We ran HSE06 ΔSCF on r2SCAN+rVV10 geometries on a surface O atom (bonded to 2 Hf, and to In of the adsorbate; level with the adsorbate-free surface's top heavy atom) beside intact adsorbed InMe3 on bare (001) surface of monoclinic HfO2 (adsorbed at an areal density of 0.95/nm²) (remark: its lab check passed, but had no case like this; the surface is metastable, as it has a lower form) and found that its core-level O 1s binding energy (from the vacuum level of the adsorbate-free surface, calibrated to one measured line) is 535.50 eV and its core-level O 1s binding-energy shift (relative to the substrate's own line) is -0.54 eV.
We ran PBEsol ΔSCF on r2SCAN+rVV10 geometries on a surface O atom (bonded to H and 2 Zn; 1.8 Å below the adsorbate-free surface's top heavy atom) beside reacted HCl (split into Cl (on Zn) and H (on O)) on fluorinated ZnO(10-10) surface of wurtzite, 11.9 F per nm² (adsorbed at an areal density of 0.75/nm²) (remark: its lab check passed, but had no case like this; the surface is metastable, as it has a lower form; other products may be lower) and found that its core-level O 1s binding energy (from the vacuum level of the adsorbate-free surface, calibrated to one measured line) is 538.95 eV and its core-level O 1s binding-energy shift (relative to the substrate's own line) is 1.76 eV.
When a surface O atom (bonded to 3 Ru, and to Ti of the adsorbate; 0.4 Å above the adsorbate-free surface's top heavy atom) beside intact adsorbed TiBr4 on 0.25 ML O(hcp)/Ru(0001)-(2×2) (adsorbed at an areal density of 0.99/nm²) is calculated with r2SCAN ΔSCF on r2SCAN+rVV10 geometries (remark: its lab check passed, but had no case like this; partly dissociated, with a bond stretched by over 18%; at best metastable, as a reacted form is lower; a bond of the surface opens), the core-level O 1s binding energy (from the Fermi level, calibrated to one measured line) is 530.40 eV.
We ran r2SCAN ΔSCF on r2SCAN+rVV10 geometries on a surface O atom (bonded to 2 Zn, and to Zr of the adsorbate; accepting an H bond from O; 1.7 Å below the adsorbate-free surface's top heavy atom) beside the adsorbed product of the step O-H* + O-Zr(NMe2)3* → (O)2Zr(NMe2)2* + HNMe2 (earlier: Zr(NMe2)4 binds at O-H and loses NMe2 as HNMe2) on InGaZnO4 (amorphous, 6.9 surface OH per nm²) (adsorbed at an areal density of 0.86/nm²) (remark: its lab check passed, but had no case like this; one small patch, and a learned potential made the glass; the surface is metastable, as it has a lower form; the product may have lower forms) and found that its core-level O 1s binding energy (from the vacuum level of the adsorbate-free surface, calibrated to one measured line) is 534.28 eV, its core-level O 1s binding-energy shift (relative to the substrate's own line) is -0.26 eV, its initial-state part of the O 1s shift (relative to the substrate's own line) is -0.32 eV and its final-state (screening) part of the O 1s shift (relative to the substrate's own line) is 0.06 eV.
We ran PBEsol ΔSCF on r2SCAN+rVV10 geometries on an O atom (bonded to C; O-C 1.16 Å; one of 3 alike) of intact adsorbed Ni(CO)4 on bare Cu(111) (coverage 1.14 per nm²) (remark: its lab check passed, but had no case like this) and found that its core-level O 1s binding energy (from the Fermi level, calibrated to one measured line) is 531.90 eV.
We ran RPBE ΔSCF on r2SCAN+rVV10 geometries on a surface O atom (bonded to C of the adsorbate; 2.3 Å above the adsorbate-free surface's top heavy atom) beside reacted Cr(CO)6 (split into C4CrO4 (on Ir), CO2 (with O from the slab, with no bond to the surface) and CO (on Ir)) on p(2×2)-O/Ir(111) (0.25 ML, fcc hollow) (adsorbed at an areal density of 0.98/nm²) (remark: its lab check passed, but had no case like this; other products may be lower) and found that its core-level O 1s binding energy (from the Fermi level, calibrated to one measured line) is 533.39 eV.
We ran PBEsol ΔSCF on r2SCAN geometries on an O atom (bonded to 3 Al at 1.78 to 1.92 Å; 2.5 Å from the defect's centre; 3.7 Å into the amorphous Al2O3 from the electrode's outer plane) at an O vacancy (1.4 Å outside the electrode's outer plane) in a stack of amorphous Al2O3 capacitor with W(110) electrodes and 6.2 excess O atoms per nm² (remark: atoms' shifts narrowly missed their lab check; one small model of the interface; the stack has a lower, rebuilt form; the oxide's binding energies are probably too high) and found that its core-level O 1s binding energy (from the Fermi level, calibrated to one measured line) is 532.05 eV.
When a surface O atom (bonded to 3 W, and to Ti of the adsorbate; 0.1 Å above the adsorbate-free surface's top heavy atom; one of 2 alike) beside the adsorbed product of the step Ti(NMe2)4 → Ti(NMe2)3* + NMe2* on W(110), with half a layer of O in threefold hollows (2×1) (coverage 0.88 per nm²) is calculated with RPBE ΔSCF on r2SCAN+rVV10 geometries (remark: its lab check passed, but had no case like this; the product may have lower forms), the core-level O 1s binding energy (from the Fermi level, calibrated to one measured line) is 531.07 eV.
We ran r2SCAN ΔSCF on r2SCAN+rVV10 geometries on a surface O atom (bonded to 2 Al, and to Ni of the adsorbate; accepting an H bond from O; 0.1 Å below the adsorbate-free surface's top heavy atom) beside the adsorbed product of the step O-H* + NiCp2 → O-Ni(C5H5)* + CpH on hydroxylated alpha-phase Al2O3 (0001) with 15.3 × 10¹⁴ bridging OH groups per cm² (adsorbed at an areal density of 0.73/nm²) (remark: its lab check passed, but had no case like this; the product may have lower forms) and found that its core-level O 1s binding energy (from the vacuum level of the adsorbate-free surface, calibrated to one measured line) is 532.89 eV, its core-level O 1s binding-energy shift (relative to the substrate's own line) is -1.35 eV, its initial-state part of the O 1s shift (relative to the substrate's own line) is -1.25 eV and its final-state (screening) part of the O 1s shift (relative to the substrate's own line) is -0.10 eV.
When an O atom (bonded to 2 Al at 1.74 to 1.75 Å and 1 Pt at 2.07 Å; 1.9 Å into the amorphous Al2O3 from the electrode's outer plane) in a stack of metal-insulator-metal structure with Pt(111) electrodes and an amorphous Al2O3 dielectric is calculated with LAK ΔSCF on r2SCAN geometries (remark: atoms' shifts narrowly missed their lab check; one small model of the interface; the oxide's binding energies are probably too high), the core-level O 1s binding energy (from the Fermi level, calibrated to one measured line) is 529.58 eV.
We ran HSE06 ΔSCF on r2SCAN+rVV10 geometries on a surface O atom (bonded to Si, and to V of the adsorbate; 0.1 Å above the adsorbate-free surface's top heavy atom) beside the adsorbed product of the step O-VOCl2* + H2O → O-VOCl(OH)* + HCl (earlier: VOCl3 binds at O-H and loses Cl as HCl) on hydroxylated α-cristobalite SiO2(101) (single silanols, 4.9 OH/nm²) (adsorbed at an areal density of 0.61/nm²) (remark: its lab check passed, but had no case like this; the product may have lower forms) and found that its core-level O 1s binding energy (from the vacuum level of the adsorbate-free surface, calibrated to one measured line) is 537.59 eV and its core-level O 1s binding-energy shift (relative to the substrate's own line) is -0.37 eV.
When an O atom (bonded to 2 Hf at 2.10 to 2.25 Å and 2 W at 2.14 to 2.28 Å; 2.9 Å from the defect's centre; 1.7 Å into the amorphous HfO2 from the electrode's outer plane) at interstitial H (1.2 Å outside the electrode's outer plane) in a stack of amorphous HfO2 between W(110) electrodes with 6.2 more O per nm² is calculated with LAK ΔSCF on r2SCAN geometries (remark: atoms' shifts narrowly missed their lab check; one small model of the interface; the stack has a lower, rebuilt form; the oxide's binding energies are probably too high), the core-level O 1s binding energy (from the Fermi level, calibrated to one measured line) is 530.92 eV.
We ran HSE06 ΔSCF on r2SCAN+rVV10 geometries on a surface O atom (bonded to Al, and to Si of the adsorbate; 0.1 Å above the adsorbate-free surface's top heavy atom) beside intact adsorbed SiCl4 on AlN(0001) with 75% OH and 25% H2O on the top-layer Al sites (adsorbed at an areal density of 1.00/nm²) (remark: its lab check passed, but had no case like this; the slab has an unscreened polarization field; the surface is metastable, as it has a lower form; partly dissociated, with a bond stretched by over 18%; the slab's own field lowers the top's lines by roughly 0.55 eV against the substrate's; a bond of the surface opens) and found that its core-level O 1s binding energy (from the vacuum level of the adsorbate-free surface, calibrated to one measured line) is 535.88 eV.
We ran r2SCAN ΔSCF on r2SCAN+rVV10 geometries on an O atom (bonded to 2 H, and to Ti of the surface; donating 2 H bonds to O) of intact adsorbed H2O on clean anatase TiO2(101) surface (adsorbed at an areal density of 0.86/nm²) and found that its core-level O 1s binding energy (from the vacuum level of the adsorbate-free surface, calibrated to one measured line) is 539.38 eV, its core-level O 1s binding-energy shift (relative to the substrate's own line) is 3.80 eV, its initial-state part of the O 1s shift (relative to the substrate's own line) is 1.18 eV and its final-state (screening) part of the O 1s shift (relative to the substrate's own line) is 2.62 eV.
We ran PBEsol ΔSCF on r2SCAN+rVV10 geometries on a surface O atom (bonded to 5 La; 3.3 Å below the adsorbate-free surface's top heavy atom) beside the adsorbed product of the step O-AlCl2* + H2O → O-AlCl(OH)* + HCl (earlier: AlCl3 monomer binds at O-H and loses Cl as HCl) on hydroxylated hexagonal La2O3(0001), with 10.0 OH per nm² (coverage 0.83 per nm²) (remark: its lab check passed, but had no case like this; one of several forms of this termination; the surface is metastable, as it has a lower form; the product may have lower forms; a little less sure, as it converged slowly) and found that its core-level O 1s binding energy (from the vacuum level of the adsorbate-free surface, calibrated to one measured line) is 531.88 eV.
When a surface O atom (bonded to H and Zr, and to C of the adsorbate; donating an H bond to O; 0.5 Å above the adsorbate-free surface's top heavy atom) beside intact adsorbed acetone on hydroxylated m-ZrO2(-111) slab with 4.5 bridge-bonded OH per nm² of surface (adsorbed at an areal density of 0.75/nm²) is calculated with PBEsol ΔSCF on r2SCAN+rVV10 geometries (remark: its lab check passed, but had no case like this; a bond of the surface opens), the core-level O 1s binding energy (from the vacuum level of the adsorbate-free surface, calibrated to one measured line) is 537.18 eV and the core-level O 1s binding-energy shift (relative to the substrate's own line) is 2.35 eV.
We ran PBEsol ΔSCF on r2SCAN+rVV10 geometries on an O atom (in C5H7CuO2; bonded to C and Cu; one of 2 alike) of the adsorbed product of the step Cu(acac)2 → Cu(acac)* + acac* on pristine Rh(111) (adsorbed at an areal density of 1.01/nm²) (remark: its lab check passed, but had no case like this; the product may have lower forms) and found that its core-level O 1s binding energy (from the Fermi level, calibrated to one measured line) is 530.95 eV.
When a surface O atom (bonded to In, and to C of the adsorbate; 1.0 Å above the adsorbate-free surface's top heavy atom) beside intact adsorbed HCOOH on bare bixbyite In2O3(111) (coverage 0.56 per nm²) is calculated with r2SCAN ΔSCF on r2SCAN+rVV10 geometries (remark: at best metastable, as a reacted form is lower; a bond of the surface opens), the core-level O 1s binding energy (from the vacuum level of the adsorbate-free surface, calibrated to one measured line) is 535.46 eV, the core-level O 1s binding-energy shift (relative to the substrate's own line) is 0.52 eV, the initial-state part of the O 1s shift (relative to the substrate's own line) is -0.71 eV and the final-state (screening) part of the O 1s shift (relative to the substrate's own line) is 1.23 eV.
When a surface O atom (bonded to Ga, and to Si of the adsorbate; 0.5 Å above the adsorbate-free surface's top heavy atom) beside reacted Si2Cl6 (split into Cl4Si2 (on O) and 2 × Cl (on Ga)) on bare β-Ga2O3(010) (coverage 0.73 per nm²) is calculated with PBEsol ΔSCF on r2SCAN+rVV10 geometries (remark: its lab check passed, but had no case like this; the surface is metastable, as it has a lower form; other products may be lower), the core-level O 1s binding energy (from the vacuum level of the adsorbate-free surface, calibrated to one measured line) is 537.16 eV and the core-level O 1s binding-energy shift (relative to the substrate's own line) is 0.73 eV.
We ran HSE06 ΔSCF on r2SCAN+rVV10 geometries on an O atom (in C12H9Co2O6; bonded to C; one of 3 alike) of reacted dicobalt hexacarbonyl tert-butylacetylene (split into C12H9Co2O6 (on N and Si) and H (on N)) on clean β-Si3N4(0001) surface (adsorbed at an areal density of 0.67/nm²) (remark: its lab check passed, but had no case like this; the surface is metastable, as it has a lower form; other products may be lower; less sure, as electrons probably drifted into a level that the hole pulls down) and found that its core-level O 1s binding energy (from the vacuum level of the adsorbate-free surface, calibrated to one measured line) is 538.46 eV.
We ran PBEsol ΔSCF on r2SCAN+rVV10 geometries on a surface O atom (bonded to 2 H and Ge; donating an H bond to Cl, donating an H bond to O; 0.1 Å below the adsorbate-free surface's top heavy atom) beside reacted Cl2 (split into Cl (on Ge) and Cl (with no bond to the surface)) on Ge(100)-2×1 surface saturated with H–Ge–Ge–OH dimers, all oriented the same way within a row (adsorbed at an areal density of 0.78/nm²) (remark: other products may be lower) and found that its core-level O 1s binding energy (from the vacuum level of the adsorbate-free surface, calibrated to one measured line) is 538.09 eV.
We ran r2SCAN ΔSCF on r2SCAN+rVV10 geometries on an O atom (bonded to C; one of 2 alike) of intact adsorbed dicobalt hexacarbonyl tert-butylacetylene on bare cubic TaN(100), distorted (coverage 0.65 per nm²) (remark: its lab check passed, but had no case like this; the thin slab distorts; the surface is metastable, as it has a lower form; a lower magnetic state wasn't used; partly dissociated, with a bond stretched by over 18%; the slab is probably too thin, so it may be 0.4 eV off; a charge-transfer final state, so the main line may lie higher) and found that its core-level O 1s binding energy (from the Fermi level, calibrated to one measured line) is 532.74 eV.